First-principles data

| formula | symmetry | system | theory | remark | result |
|---|---|---|---|---|---|
| interphase-boundary diffusion of In along coincidence-matched Cu(111)/N-terminated WC-prototype TaN(0001) | - | 4:3 surface unit cells, twist angle 30°, in-plane strain in TaN of -0.6% and -0.6% | r²SCAN | this method missed its lab check; an idealized interface | E_a along [-101], with any defect formation energy included 0.82 eV; E_a along [1-21], with any defect formation energy included 0.82 eV; change in diffusion activation energy from bulk to boundary (direction of lowest activation energy) -0.87 eV; E_a,gb(min) − E_a,bulk + ΔE_seg -0.86 eV |
| hydroxylated α-cristobalite SiO2(101) (single silanols, 4.9 OH/nm²) | - | band of the symmetric C-H stretch of CH3 bonded to C (mixed with the symmetric C-H stretch of CH2 bonded to C and N; 2 modes per cell) at the reacting site after the step O-H* + SiMe3(NEt2) → O-SiMe2(NEt2)* + CH4, 1.6 nm² surface cell | PBEsol | not checked against measurements; the product may have lower forms; rough, from few k-points | absolute IR intensity A per cell (E ∥ surface, both directions summed) 5.9 km/mol |
| parallel bilayer of GaSe-type InS on ZrSe2 in AbC CaaC stacking | - | bottom-up stacking notation, uppercase anions, strained into a commensurate 1×1 cell | LDA | not checked against measurements | energy relative to AbC AbbA stacking 80.73 meV per unit cell; spacing of the atomic planes bounding the van der Waals gap 3.508 Å; electrostatic potential offset between vacuum plateaus (top minus bottom) 115.1 mV |
| monoclinic Ga2O3 | - | pair made of a substitutional lithium impurity at the gallium site and a substitutional zinc impurity at the gallium site, energetically preferred configuration in each charge state | DD-r2SCAN | the supercell may bias an open shell's anisotropy; not checked against measurements | lowest principal elastic dipole moment at charge 0 (positive sign: defect expands the lattice) -0.4 eV; P_2 (q = 0), elastic dipole tensor eigenvalue with P_1 ≤ P_2 ≤ P_3 (positive for expansion) 6.7 eV; P_1 in the 0 charge state (elastic dipole principal values ordered P_1 ≥ P_2 ≥ P_3, positive for dilatation of the crystal) 17.8 eV |
| rutile TiO2 | P42/mnm | substitutional copper impurity at the titanium site, total spin moment of 4 μB in the +1 charge state and 3 μB in the 0 charge state | HSE06 + one-dimensional multiphonon theory | the same atoms are lower as another defect; depends on the cell's size; the host also self-traps holes; from an extrapolated curve; such values missed their lab check badly, and real capture can be far faster | hole capture cross section by direct multiphonon emission at room temperature for the defect in charge state 0 3.2e-16 cm²; hole capture cross section by direct multiphonon emission at 150 K for the defect in charge state 0 4.1e-17 cm²; hole capture cross section by direct multiphonon emission at 450 K for the defect in charge state 0 8.2e-16 cm²; nonradiative hole capture coefficient at room temperature, direct multiphonon emission, for a centre initially in charge state 0 2.3e-09 cm³/s; local Arrhenius activation energy of the cross-section for capturing a hole at charge 0, near 300 K 0.07 eV |
| cubic NbC | Fm-3m | rhodium hopping between interstitial positions | RPBE on r2SCAN geometries | not checked against measurements; the ideal crystal is unstable in this method | migration barrier in all three dimensions 1.76 eV; solution energy at the highest saddle point, relative to bulk Rh 8.51 eV |
| YAG (Y3Al5O12) | Ia-3d | substitutional beryllium impurity at the yttrium site, chemical potentials referenced to the elemental phases | r2SCAN with HSE06 band edges | not checked against measurements | midgap formation energy 5.98 eV; lowest-formation-energy charge state at midgap -1 e |
| cubic OsAl | Pm-3m | substitutional nickel impurity at the osmium site, Δμ_i ≤ 0 and vacancy E_f ≥ 0 as the only bounds on the rich limits, no limits from other compounds | RPBE on r2SCAN geometries | not checked against measurements | Ni impurity formation energy in the Os-rich limit, referenced to bulk Ni -0.57 eV; Ni impurity formation energy in the Al-rich limit, referenced to bulk Ni -1.29 eV |
| Ta-terminated θ-TaN(0001) slab, bare | - | etch step XeF2(g) → F (on 3 Ta) + XeF (near the surface, with no covalent bond to it) (XeF2 breaking its Xe-F bond), 0.89 nm² supercell | RPBE//r2SCAN+rVV10 | not checked against measurements; its electronic state is in doubt; the surface is metastable, as it has a lower form | ΔE_rxn (separated reactants → product) -3.60 eV |
| hexagonal Re | P63/mmc | freestanding (10-11) thin film (t = 1.05 nm), 10-atomic-layer slab, Re termination on both sides, each cut 0.35 Å above the adjacent layer, 300 K, current ∥ [1-210] | r²SCAN | not checked against measurements | ballistic conductance normalised to width 15.1 G₀/nm; Sharvin conductance per unit cross section G_Sh/A 1.11 ×10¹⁵ S/m²; ballistic conductance per area normalized to the bulk value 1.00; fraction of bulk conductivity at the same constant scattering time 0.792 |
| slab model of the tetragonal Hf0.5Zr0.5O2 (100) surface (P42/nmc, free-standing, 8 cation layers) | - | indexed with a = 3.6 Å, b = 3.6 Å, c = 5.2 Å, alternating Hf/Zr layers, coverage of 3 HCl per 37 Å² surface cell on each side | one-shot HSE06 on r2SCAN+rVV10 orbitals and geometries | not checked against measurements; the bare film is only metastable | energy of adsorption on the initially bare film, per HCl (negative when energetically favoured) -1.406 eV |
| gaseous La(OH)(OEt)2 | - | name: diethoxo(hydroxo)lanthanum | B2GP-PLYP-D3(BJ)//ωB97X-D3(BJ) | not checked against measurements | vertical ionization potential 9.22 eV; adiabatic IP 8.27 eV; vertical electron affinity EA_v 0.31 eV; electron affinity E(optimized neutral) − E(optimized anion) 0.41 eV; vertical electron detachment energy of the anion 0.54 eV |
| monoclinic ZrO2 | P21/c | pair made of a substitutional lanthanum impurity at the zirconium site and a substitutional silicon impurity at the zirconium site, charge 0, spin 1/2, about C1 symmetry, nucleus: O with 3 Zr at 2.03 to 2.14 Å, 2.66 Å from the atom with the most spin | r2SCAN on HSE06 geometries | a lower, rearranged state exists; in a test radical the isotropic part was over 25% off the all-electron value | a_iso(¹⁷O) -10.8 MHz; axial component of the ¹⁷O hyperfine tensor, (A∥ − A_iso)/2 -8.06 MHz |
| amorphous Ga-Zn oxide (Ga:Zn = 2:1) | - | Ga atom (with a share of the trapped electrons; neighbours O at 1.85, 1.92 and 1.97 Å; nearest metal Ga at 2.37 Å; 1.68 Å from the defect) at an O vacancy (charge 0; the missing O was bonded to 3 Ga; nearest metals Ga at 1.6 Å, Ga at 1.7 Å, Zn at 3.4 Å, Zn at 3.4 Å and Ga at 3.5 Å) | r2SCAN ΔSCF | not checked against measurements; a learned potential made the glass; includes a lasting rearrangement of the glass | ΔBE(Ga 2p) relative to the Ga mean in the defect-free film -0.21 eV |
| amorphous gallium-zinc oxide (1:5 Ga:Zn) | - | O atom (neighbours Zn at 1.92 Å (which has 4 O), Zn at 1.93 Å (4 O), Zn at 2.00 Å (4 O), Zn at 2.03 Å (3 O); 6.33 Å from the defect) at an O vacancy holding one H (charge 0; as H on metal; the missing O was bonded to 2 Ga and 1 Zn; nearest metals Ga at 1.9 Å, Ga at 2.1 Å, Zn at 2.5 Å, Zn at 2.8 Å and Zn at 2.8 Å) | LAK on r2SCAN geometries | a learned potential made the glass; it may ionize in a larger cell; this form is never the stable one in HSE06 | s-orbital spin population in the atom's PAW sphere 0.008 electrons; l = 1 projected spin population in the atom's PAW augmentation sphere 0.045 electrons |
| the reaction MoH2(EtCp)2* → MoH2(cyclo[C(CH2CH2)CHCHCHCH])(EtCp)* + H* on Mo(110) precovered with 1.7 (EtCp) per nm² | - | 1.75 nm² cell | RPBE//rev-vdW-DF2 | - | TS energy vs. gas-phase reactant 1.23 eV; TS energy shift, covered minus clean surface, gas-referenced 2.39 eV |
| amorphous indium-zinc oxide (2:1 In:Zn) | - | In atom (bonded to 5 O; to 6 O without the defect; 2.48 Å from the defect) at an O vacancy (charge +2; the missing O was bonded to 3 In; nearest metals In at 2.4 Å, In at 2.5 Å, Zn at 2.8 Å, In at 3.2 Å and In at 3.4 Å) | HSE06 on r2SCAN geometries | such values missed their lab check, which had only other elements; a learned potential made the glass | quadrupole coupling constant C_Q of ¹¹⁵In -190 MHz |
| CH3N(CH2)CH3* → CH3N(CH2)CH2* + H* on the Al-terminated NiAl(100) surface | - | - | r2SCAN+rVV10//rev-vdW-DF2 | the same calculation in rev-vdW-DF2 missed its lab check | E_TS − E_IS, with the adsorbed reactant as initial state 1.12 eV |
| a-In–Ga–Zn–O with cation ratio In:Ga:Zn = 2:3:1 | - | In atom (bonded to 5 O; 2.74 Å from the defect) at an O vacancy holding two H (charge +2; as one H on metal and a hydroxyl; the missing O was bonded to 2 In and 2 Ga; nearest metals Ga at 1.9 Å, Ga at 2.4 Å, In at 2.5 Å, In at 3.0 Å and In at 3.4 Å) | HSE06 on r2SCAN geometries | such values missed their lab check, which had only other elements; a learned potential made the glass | quadrupole coupling constant C_Q of ¹¹⁵In 239 MHz |
| amorphous indium-gallium oxide (2:1 In:Ga) | - | O atom (bonded to 3 In and 1 Ga at 1.87 to 2.39 Å), undefected host, quenched structure no. 5 | HSE06 on r2SCAN geometries | such values missed their lab check; a learned potential made the glass | ¹⁷O quadrupole coupling constant (C_Q) 2.32 MHz |
| alpha-Al2O3 | - | palladium hopping between interstitial positions, path: the lowest for long-range travel, charge +2 | r²SCAN | a change of spin could lower the barrier; not checked against measurements | E_m 3.00 eV; migration volume (positive if pressure raises the barrier) 4.3 Å³ |
| freestanding (011)-oriented HfO2 thin film 8 cation layers thick, cut from the ferroelectric orthorhombic Pca2_1 phase | - | c as polar axis, positive polar surface decorated with Cl⁻ and negative one with H⁺, areal density 1 per 37 Å² each | r2SCAN+rVV10 | not checked against measurements; the bare film is only metastable | ΔE per surface charge pair added by HCl uptake, vs. the bare slab (negative if favorable) -3.569 eV |
| bare TiN(100) surface | - | Zr atom (in C9H24N3Zr; bonded to 3 N, and to N of the surface) of the adsorbed product of the step Zr(NEtMe)4 → Zr(NEtMe)3* + NEtMe*, coverage 0.86 × 10¹⁴ cm⁻² | RPBE ΔSCF on r2SCAN+rVV10 geometries | its lab check passed, but had no case like this; its calibration, in a metal, may not carry over; the product may have lower forms; less sure for a transition metal in a compound | binding energy of the Zr 3d5/2 photoemission line (zero at the Fermi level, calibrated using one measured line) 180.04 eV |
| gas-phase dissociative ionization e⁻ + Ti(GeH3)(NMe2)3 → Ti(NMe2)3 + GeH3⁺ + 2 e⁻ | - | - | PBE0-D3(BJ)//ωB97X-D3(BJ) | not checked against measurements | thermodynamic threshold energy at 0 K 10.47 eV |